Calculated properties

According to binary-encounter-Bethe (BEB) theory on G0W0 levels//ωB97X-D3(BJ), gaseous GaFI (name: fluoroiodogallium) (remark: not checked against measurements) has an incident electron energy at maximum ionization cross section of 69 eV.
At the binary-encounter-Bethe (BEB) theory on G0W0 levels//ωB97X-D3(BJ) level, gaseous GaH2(NiPr2) (name: (diisopropylamido)dihydridogallium) (remark: not checked against measurements) shows an incident electron energy at maximum ionization cross section of 74 eV.